Calculated properties

* free sheet of graphene, one impact of a neutral 50 eV Ar atom, incident along the normal, aimed at a point 0.1 Å from the middle of the widest gap between the top atoms, on a line that passes 1.32 Å from C at the top and 1.36 Å from C at the top, slab at 0 K, depths below the host's highest atom, negative above it: r2SCAN molecular dynamics (remark: one trajectory, not a mean) kinetic energy of the slab (at 219.6 fs) 21.39 eV
* Ga-doped wurtzite CdS (P6₃mc) with Ga on 1.39% of the Cd sites (2.8×10²⁰ cm⁻³), periodic array of neutral dopants, at the undoped r2SCAN+rVV10 lattice, no spin-orbit coupling: LAK on r2SCAN geometries (remark: not checked against measurements) calculated band gap of the undoped host 2.007 eV
* bixbyite In₂O₃ [Ia3̄], Cd_In, C2-symmetric In site, charge -1, no free-carrier scattering, 1e20 defects/cm³: PBEsol (partly with r2SCAN force constants) + T-matrix and Boltzmann transport (remark: the same calculation in r2SCAN missed its lab check on dopants that give free carriers; the defect's scattering is probably a little low) lattice thermal conductivity at 200 K 20.8 W/(m K), lattice thermal conductivity at 400 K 8.95 W/(m K), lattice thermal conductivity at 600 K 5.97 W/(m K)
* amorphous GaZnO_x (Ga/Zn = 5/1), O vacancy (charge +1; the missing O was bonded to 4 Ga; nearest metals Ga at 1.8 Å, Ga at 2.0 Å, Ga at 2.2 Å, Ga at 2.4 Å and Ga at 3.0 Å): HSE06 on r2SCAN geometries (remark: not checked against measurements; a learned potential made the glass; this form is never the stable one in HSE06) standard deviation of the whole ESR pattern from In, Ga and H hyperfine splittings 131.3 mT, standard deviation of the whole ESR pattern from In, Ga and H hyperfine splittings (without the nucleus that adds most) 7.0 mT, participation ratio of the spin (as a share of a cell of about 170 atoms) 0.023
* Ru on Hf's site in a stack of amorphous HfO2 between Ru(0001) electrodes, 8.5 Å from the electrode's outer plane at interface 1, in the amorphous HfO2, at a site bonded to 7 O, 10.5×10¹³ per cm²: DFT-HSE06 (remark: one site in one model; includes a wider rearrangement of the stack; includes a false magnetism of the electrode; far spins add noise; a hybrid's energy for a metal is a doubtful reference; not checked against measurements) formation energy at the electrode's Fermi level (against hcp Ru and hcp Hf) 7.00 eV
* amorphous oxide with a metal composition of In:Ga:Zn = 1:3:6, O atom (bonded to 2 Ga and 2 Zn at 1.88 to 2.11 Å), defect-free, quenched sample 8: DFT-r2SCAN (remark: such values missed their lab check; a learned potential made the glass) quadrupole coupling C_Q of ¹⁷O 1.46 MHz, field-gradient asymmetry η 0.49
* wurtzite GaN [P63mc], vacancy of Ga next to interstitial F, net spin 2 μB at charge 0 and 1 μB at charge -1: DFT-r2SCAN (remark: the same atoms are lower as another defect; the spin is unsure) mass-weighted displacement ΔQ between the charge states (0/-1) 1.36 amu^½ Å, largest displacement of an atom between the charge states (0/-1) 0.14 Å
* Si₀.₅Ge₀.₅(100) bearing OH at the Si end and H at the Ge end of each dimer, zigzagging along the dimer row, band of the symmetric Si-C stretch of CH3 bonded to Si (mixed with the symmetric Si-O stretch of O bonded to two Si; the lower in wavenumber of 2 such; one mode per cell) at the reacting site after the step O-H* + SiMe3(NMe2) → O-SiMe3* + HNMe2, 1.2 nm² cell: DFT-PBEsol (remark: one random arrangement of the alloy; the product may have lower forms) mean length of the stretching bonds 1.870 Å
* ZrSiO4 [I41/amd], vacancy of O next to a vacancy of Si, charge -3, spin 1/2, about Cs symmetry, nucleus: O with 1 Si at 1.60 Å and 2 Zr at 2.12 to 2.26 Å, 5.82 Å from the atom with the most spin: r2SCAN on HSE06 geometries quadrupole coupling eQVzz/h of ¹⁷O -2.50 MHz, net spin on the atom (in its Voronoi cell) 0.007 electrons
* a-GeSe₂, one H2O molecule, at one cell's bottleneck, centred 2.47 Å from the nearest atom of the undisturbed glass, closest contact H to Se 2.38 Å: transition-state theory on r2SCAN+rVV10 (remark: not checked against measurements; a learned potential made the glass; bonds of the glass change; may hold only below about 10^3 Pa; a lower path may be missing; the top is approximate, as no saddle converged; uncertain by an order of magnitude or more; a real film may be far more permeable) log10 of the permeability in mol/(m s Pa) (that cell's, dilute gas, 25 °C) -17.5
* β-Si3N4 [P63/m], interstitial C, charge -2, no free-carrier scattering, 1e20 defects/cm³, averaged over directions: r2SCAN + T-matrix and Boltzmann transport (remark: this method missed its lab check on dopants that give free carriers; the defect's scattering is probably a little low; this method makes the pure crystal's conductivity far too high; a defect's relative effect may be much too large) reduction of the lattice thermal conductivity at 300 K 60 %
* Ru(C6H6)(chd) adsorbed on Ru(10-15) precovered with 5.9 O per nm², 1.69 nm² cell, chd: 1,3-cyclohexadiene: rev-vdW-DF2 (remark: this method missed its lab check on clean surfaces; the layer rearranges into a higher form than its reference, and a lower one may exist; an adsorbate's ring lies on the surface, and has nearly left its metal; the search may have missed a lower arrangement of the layer) adsorption energy (negative if bound) -3.24 eV
* gas-phase ligand exchange CoCp2 + Al(CH3)3 → Co(CH3)Cp + Al(CH3)2Cp: PW6B95-D3(BJ)//ωB97X-D3(BJ) (remark: not checked against measurements; spin-contaminated) transition-state enthalpy at 298 K (relative to the separated reactants, doublet path, step 1 of 2) 57.2 kJ/mol
* indium gallium zinc oxide (InGaZnO₄) [P2/m], Zn_Ga–V_Ga, with its cations ordered, net spin 0 μB at charge -2 and 1 μB at charge -3, in a metastable form at charge -2: HISS (remark: one charge is never the lowest (negative U); may be a broken-symmetry spin state; a lower electronic state was found; the pair isn't bound at some charges; the carrier changes its orbital on the way; such barriers missed their lab check, and real ones can be far lower) Marcus capture barrier (hole capture at charge -3) 0.11 eV
* wet-etch step in which F⁻ breaks the Si-N bond of Si(NH₂)₂-NH in ring Si(NH₂)₂NH(SiH₂NH)₃, a cluster representing silicon nitride, in water, 3 further explicit waters, etchant at 1 mol/L, associative path: ωB97M-V/SMD//B3LYP-D4 (remark: this method missed its lab check; the change with temperature is unreliable; ωB97M-V's Si-N barriers are far below those from measured etch rates) Gibbs energy barrier at 80 °C (largest rise from the reactants or any minimum reached first) 101.8 kJ/mol, log10 of the Eyring rate per bond in s⁻¹ (80 °C, 1 mol/L of etchant) -2.2
* reaction Rh(MeCp)(chd)* → Rh(cyclo[CH2CHCHCHCHCH])(MeCp)* + H* on Rh(111) precovered with 1.3 (MeCp) per nm², 1.57 nm² cell, chd: 1,3-cyclohexadiene: harmonic transition-state theory on r2SCAN+rVV10//rev-vdW-DF2 (remark: the same calculation in rev-vdW-DF2 missed its lab check on clean surfaces' barriers; the slab's lower magnetic state isn't used; may be too fast, as any rise to the separated fragments isn't counted) log10 of the forward rate constant in s⁻¹ (200 °C) 6.9, log10 of the forward rate constant in s⁻¹ (300 °C) 7.9, log10 of the forward rate constant in s⁻¹ (400 °C) 8.6
* Si in place of one Ni atom in the top plane of the ferromagnetic Ni(100) surface: r2SCAN+rVV10 on rescaled rev-vdW-DF2 geometries (remark: the same calculation in rev-vdW-DF2 missed its lab check on pure metals) substitution energy (Si taken from solid Si, Ni returned to ferromagnetic solid Ni) -1.81 eV, segregation energy (from the like site 5.2 Å deep, negative if this site is favored) -0.25 eV
* Pca2₁ ZrO₂ with 6.25% Ce on the cation sites, (111) film at +1% biaxial strain, one quasi-random Zr30Ce2O64 cell, uniform polarization reversal through the tetragonal structure: r2SCAN+rVV10 volume per cation site (at the transition state) 34.68 Å³, calculated band gap (at the transition state) 2.54 eV
* amorphous InGaO_x (In/Ga = 1/5), Ga atom (bonded to 5 O; 3.63 Å from the defect) at interstitial H (charge -1; as a hydroxyl; nearest metals In at 2.5 Å, Ga at 2.6 Å, Ga at 2.6 Å, In at 3.0 Å and Ga at 3.2 Å): DFT-r2SCAN (remark: such values missed their lab check; a learned potential made the glass; metals trap two of the electrons, and in HSE06 such forms are almost never as stable as charge +1) quadrupole coupling C_Q of ⁷¹Ga 25.1 MHz, field-gradient asymmetry η 0.61
* gaseous GaMe(Me-amd), name: (N,N'-dimethylacetamidinato)(methyl)gallium: G0W0@ωB97X-D3(BJ)//ωB97X-D3(BJ) (remark: not checked against measurements) binding energy of occupied level 19 (counted from the highest, with levels of like energy grouped) 21.3 eV, binding energy of occupied level 20 (counted from the highest, with levels of like energy grouped) 23.1 eV, binding energy of occupied level 21 (counted from the highest, with levels of like energy grouped) 24.0 eV, binding energy of occupied level 22 (counted from the highest, with levels of like energy grouped) 24.1 eV, binding energy of occupied level 23 (counted from the highest, with levels of like energy grouped) 24.6 eV, binding energy of occupied level 24 (counted from the highest, with levels of like energy grouped) 24.7 eV
* hydroxylated hexagonal (wurtzite) ZnO(101̄0) with terminal OH at 3.0, bridging OH at 3.0 and H₂O at 3.0 per nm², surface O atom (bonded to 3 Zn, and to Zn of the adsorbate; 1.6 Å below the adsorbate-free surface's top heavy atom) beside the adsorbed product of the step O-H* + ZnEt2 → O-ZnEt* + C2H6, coverage 0.75 per nm²: HSE06 ΔSCF on r2SCAN+rVV10 geometries (remark: its lab check passed, but had no case like this; the product may have lower forms) core-level O 1s binding energy (from the vacuum level of the adsorbate-free surface, calibrated to one measured line) 535.20 eV, core-level O 1s binding-energy shift (relative to the substrate's own line) 0.25 eV
* amorphous InGaO_x (In/Ga = 1/1), O atom (bonded to 2 In and 1 Ga; 3.18 Å from the defect) at interstitial H (charge -1; as H on metal; nearest metals In at 1.7 Å, Ga at 2.7 Å, In at 2.8 Å, Ga at 2.8 Å and Ga at 3.4 Å): DFT-r2SCAN (remark: such values missed their lab check; a learned potential made the glass; usually not the lowest form at this charge) quadrupole coupling C_Q of ¹⁷O 5.82 MHz, field-gradient asymmetry η 0.51
* CNTi₂ [I4₁/amd], Cd–vacancy pair moving on the Ti sublattice, an ordered alloy: optB86b-vdW on r2SCAN geometries (remark: not checked against measurements; activation energies built on it missed their lab check) migration barrier (in all three dimensions) 4.19 eV, top of the highest hop in which the guest moves (above the lowest guest-vacancy pair) 1.44 eV
* HF-mediated oxidation of the Si-Si linkage of cluster Si(SiH₃)₃-SiH₃ (silicon model) by peracetic acid in H2O, 3 further explicit waters, etchant at 1 mol/L, its parts already together, an alternative to the lowest path found, one-step oxidation: LC-ωPBE-D3(BJ)/SMD//B3LYP-D4 (remark: this method missed its lab check; a structure keeps a stray imaginary mode) Gibbs energy barrier at 25 °C (largest rise from the reactants or any minimum reached first) 133.3 kJ/mol
* the reaction [CH3][N]1[SiH2]2[N]([CH3])[C]12[CH3]* → cyclo[C(CH3)N(CH3)SiH2N(CH3)]* on Ni/Si-terminated NiSi(010) (axes b < a < c): RPBE//rev-vdW-DF2 (remark: a bond is so stretched that an adsorbate may be little more than its pieces; further bonds break past the saddle) activation barrier from the adsorbed reactant 0.40 eV
* breaking of the Si-N bond by OH⁻(aq) in SiN_x modeled as the cluster SiF₃-N(SiH₃)₂, no further explicit waters, etchant at 1 mol/L, associative path: B3LYP-D4/C-PCM (remark: this method missed its lab check; with so few waters the barrier may be far off; ωB97M-V's Si-N barriers are far below those from measured etch rates) Gibbs energy rise at 25 °C (between the two points that set ωB97M-V's barrier) 99.5 kJ/mol
* Si–Si bond cleavage in the silicon cluster model SiF₃-SiF₃ by HF in water, 3 further explicit waters, etchant at 1 mol/L, associative path: ωB97M-V/C-PCM//B3LYP-D4 (remark: this method missed its lab check; the change with temperature is unreliable; rough, as its top isn't a saddle) log10 of the Eyring rate per bond in s⁻¹ (80 °C, 1 mol/L of etchant) 3.9
* step in which adsorbed CHCHCCH and adsorbed O react to give adsorbed CHCCHC and adsorbed OH on Ir(100): RPBE//rev-vdW-DF2 activation barrier from the separately adsorbed reactants 1.05 eV
* reaction SiHCl₃* → SiHCl₂* + Cl* on Si-terminated NiSi₂(111) precovered with 7.8 CO per nm², 1.15 nm² cell: rev-vdW-DF2 (remark: the layer has a lower arrangement that the search missed; the surface itself rearranges; counts from the reactant's rearranged layer; the top may be too high, as its layer is in a higher form than the reactant's; the layer is metastable; the barrier may be too low, as DFT didn't follow the whole path) Si-Cl distance in the transition state (breaking bond) 2.75 Å, magnitude of the transition state's imaginary frequency (rigid slab) 173 cm-1, net Bader charge on the adsorbate in the transition state -0.55 e, zero-point correction to the forward barrier -0.07 eV
* α-cristobalite SiO₂(101) surface with 4.9 single silanol groups per nm², band of the O-H stretch of OH bonded to Hf (the 3rd highest in wavenumber of 3 such; one mode per cell) at the reacting site before the step Hf-O-H* + InMe3 → Hf-O-InMe2* + CH4 (earlier: HfCl4 binds at O-H and loses Cl as HCl, then H2O replaces the grafted group's Cl with OH, releasing HCl (three times)), 1.6 nm² cell: rev-vdW-DF2 (remark: not checked against measurements) infrared intensity (per cell, field normal to the surface) 18 km/mol
* amorphous oxide with a metal composition of In:Ga:Zn = 1:4:1, O atom (bonded to 2 Ga and 1 Zn; 3.05 Å from the defect) at an O vacancy (charge +2; the missing O was bonded to 3 Ga; nearest metals Ga at 2.3 Å, Ga at 2.3 Å, Ga at 2.9 Å, Zn at 3.0 Å and Ga at 3.0 Å): LAK on r2SCAN geometries (remark: such values missed their lab check; a learned potential made the glass; includes a lasting rearrangement of the glass) quadrupole coupling C_Q of ¹⁷O 4.25 MHz
* gaseous Ta(NEt2)2, name: bis(diethylamido)tantalum: binary-encounter-Bethe (BEB) theory on G0W0 levels//ωB97X-D3(BJ) (remark: not checked against measurements) peak total electron-impact ionization cross section 36.9 Å², electron energy at the peak of the ionization cross section 68 eV